First-principles data

ZnSnO3 (zinc metastannate) in Pnc2, (010) surface, 11.7 Å film
functional: HSE
surface energy: 1.21 J/m2